Calculated properties

compound  case  method  remark  potential energy (relative to the slab at rest and the projectile far away) [eV]
amorphous SiO2 functionalized with 2.1 trimethylsilyloxy and 2.1 OH groups per nm²  one impact of a neutral 50 eV Ar atom, θ = 0°, aim point 0.1 Å from the topmost Si atom, impact parameters 1.55 Å to H at 1.8 Å above the top and 1.67 Å to H at 1.9 Å above the top, T = 0 K, at peak force on the projectile  PBEsol on r2SCAN geometries  not checked against measurements; one trajectory, not a mean; a learned potential made the glass  25.46
bare MgO(100) surface  one impact of a neutral 5 eV H atom, incident along the normal, on a line that passes 1.09 Å from O at the top and 1.11 Å from Mg at the top, slab at 0 K, at the moment of the greatest force on the projectile  RPBE on r2SCAN geometries  not checked against measurements; one trajectory, not a mean  3.39